{"formula": "Li3BiSe4 (lithium bismuth selenide)", "sg": "I-42m", "xc": "vdW-DF-cx", "hole effective mass mh* harmonically averaged over directions [m_0]": 0.433}
{"formula": "C8H10P2", "sg": "P21/c", "case": "at 2 GPa", "xc": "rVV10", "remark": "doubtful", "hole effective mass mh* harmonically averaged over directions [m_0]": 2.627}
{"formula": "TeSe3O8", "sg": "C2", "xc": "hybrid DFT (HSE06)", "remark": "doubtful", "hole effective mass mh* harmonically averaged over directions [m_0]": 3.288}
{"formula": "Na2BaSrB2O6", "sg": "Cm", "case": "+1% biaxial strain in the (100) plane", "xc": "hybrid DFT (HSE06)", "remark": "doubtful", "hole effective mass mh* harmonically averaged over directions [m_0]": 2.552}